HfV3C4 (R-3m) was studied in MACE-MPA-0 (machine-learned potential), where its elastic constant C44 equals 218.2 GPa, its Poisson's ratio (Hill average) equals 0.259, its longitudinal speed of sound in a polycrystal equals 8.280 km/s, its transverse speed of sound in a polycrystal equals 4.722 km/s and its elastic Debye temperature equals 728.8 K.
Within GGA-PBEsol, Ba_W (5-fold site) in alpha-La2W2O9 (1 in 4) (remark: doubtful: it relaxed to a cell whose proportions differ from the given one's by over 8%) is found to have a substitution energy of 8.4 eV.
tetragonal V2Se (P4/nmm) was studied in r2SCAN+rVV10, where its density of states within about 0.4 eV of the Fermi level equals 0.747 states/eV per atom.
Ag_Ni in hexagonal Ni3In (P63/mmc) (8.33% Ag) was studied in GGA-PBEsol, where its density of states within about 0.4 eV of the Fermi level equals 1.185 states/eV per atom, its spin polarisation near the Fermi level equals -6.53 % and its largest spin moment on one atom equals 0.089 μB.
Within r2SCAN meta-GGA, a (100)-oriented film of MgSnP (about 9 Å thick (on the ordered crystal's own axes), with Cd for the outermost Mg) is found to have a work function of 4.0 eV.
rhombohedral CoPdSi4 (R-3m) was studied in OFR2, where its density of states within about 0.4 eV of the Fermi level equals 0.204 states/eV per atom.
Within optB86b-vdW, monoclinic Au2Ag3Zn6 (C2/m) (remark: doubtful) is found to have a density of states within about 0.4 eV of the Fermi level of 0.302 states/eV per atom.
The (100) surface of YCu2Zn (Pnma) (10.2 Å film) was studied in r2SCAN+SOC, where its density of states within about 0.2 eV of the Fermi level equals 0.417 states/eV per atom.
Within HSE06 hybrid DFT, neutral Te_Cd (site 4 of 4) in rhombohedral ordered Cd0.5Zn0.5Te (R3m) (48-atom cell, from the pure elements) (remark: doubtful: it includes the strain energy of another functional's geometry) is found to have a formation energy of 2.8 eV.
The (11-20) surface of HfSnS2 (R-3m) (13.9 Å film) was studied in r2SCAN+SOC, where its density of states within about 0.2 eV of the Fermi level equals 0.461 states/eV per atom.
Within rVV10, P_Te (site 1 of 4) in trigonal Sn5Te7 (P-3m1) (1 in 21) is found to have a substitution energy of 1.0 eV.
Within HSE06+D3(BJ), As_Te (site 1 of 2) in trigonal ordered HfSe1.5Te0.5 (P3m1) (1 in 8) (remark: doubtful: it includes the strain energy of another functional's geometry) is found to have a substitution energy of 1.2 eV.
Within MS1, neutral V_Te (site 3 of 9) in a sheet of Sc2Bi2Sb2Te9 (30-atom cell) (remark: doubtful) is found to have an electron affinity of 4.6 eV.
Within GGA-PBEsol, orthorhombic Cd2HgS2Se(010) (Imm2) (4.2 Å film) is found to have an electron affinity of 4.0 eV.
The (101) surface of PtTe (P42/mmc) (6.8 Å film) was studied in GGA-PBEsol, where its calculated band gap equals 0.0 eV. In the lab, bulk PtTe (orthorhombic) shows a band gap of 0 eV (a metal, no gap).
Within r2SCAN meta-GGA, Ag_Rh in rhombohedral BaRh2Zn (R-3m) (25% Ag) is found to have a density of states within about 0.4 eV of the Fermi level of 0.541 states/eV per atom.
monoclinic InAl2P3 (Cc) was studied in GGA-PBEsol, where its bulk modulus equals 80 GPa.
Within r2SCAN+SOC, ScAu2AgGa2 (P-3m1) (remark: doubtful: it includes the strain energy of another functional's geometry) is found to have a formation energy of -0.5 eV/atom.
Within HSE06 hybrid DFT, a neutral O interstitial in In4BSb5 (Cm) (30-atom cell, from the pure elements) (remark: doubtful: it includes the strain energy of another functional's geometry) is found to have a formation energy of -3.0 eV.
monoclinic MgZn4SeS4 (Cm) was studied in SevenNet-l3i5 (machine-learned potential), where its volume equals 21 Å³/atom.
MgRh4Zn3 (R-3m) was studied in GGA-PBEsol, where its elastic constant C33 equals 327.4 GPa, its elastic constant C44 equals 65.26 GPa, its Poisson's ratio (Hill average) equals 0.313, its longitudinal speed of sound in a polycrystal equals 5.360 km/s, its transverse speed of sound in a polycrystal equals 2.795 km/s and its elastic Debye temperature equals 391.4 K.
Within GGA-PBEsol, cubic manganese(110) (Pm-3n) (8.5 Å film) (remark: doubtful) is found to have a work function of 4.5 eV. As measured, Mn (bcc) has a work function of 4.1 eV.
Within GGA-PBEsol, neutral Rb_i in orthorhombic Rb4AuBr3 (Cmmm) (32-atom cell) is found to have a calculated widest gap near the Fermi level of 3.145 eV and a calculated gap between filled and empty levels of 0.000 eV.
Within HSEsol, Mn6Ge2P (P-62m) is found to have a magnetic moment of 2.1 μB/atom.
VTlF2 (R-3m) was studied in GGA-PBEsol (remark: without LO-TO splitting), where its highest zone-center phonon equals 383 cm-1.
Zn_In (site 2 of 2) in rhombohedral BaIrIn2 (R3m) (1 in 16) was studied in HSE06 hybrid DFT, where its density of states within about 0.4 eV of the Fermi level equals 0.454 states/eV per atom.
trigonal Na2ThP2 (P-3m1) was studied in SevenNet-0 (machine-learned potential), where its elastic constant C44 equals 28.68 GPa, its Poisson's ratio (Hill average) equals 0.263, its longitudinal speed of sound in a polycrystal equals 4.144 km/s, its transverse speed of sound in a polycrystal equals 2.350 km/s and its elastic Debye temperature equals 268.0 K.
tetragonal CaMgGe(001) (P4/nmm) (14.6 Å film) was studied in HSE12s, where its calculated band gap equals 0.5 eV.
Within GGA-PBEsol, tetragonal Pt3Zn2 (P4/mmm) is found to have a formation energy of -0.5 eV/atom.
Within HSE06 hybrid DFT, a neutral Sc vacancy (5-fold site) in Sc5Fe2Cu (Fmmm) (32-atom cell, from the pure elements) (remark: doubtful: it includes the strain energy of another functional's geometry) is found to have a formation energy of -6.7 eV.
tetragonal Fe2Ge (I4/mmm) was studied in MACE-MPA-0 (machine-learned potential), where its bulk modulus equals 157 GPa.
Within MACE-MPA-0 (machine-learned potential), Sb_W in bcc tungsten (1 in 32) is found to have a substitution energy of 2.3 eV.